Computed values

## CsSbF4 (space group C2, #5)
SCAN results
conduction-band effective mass: 1.29 mₑ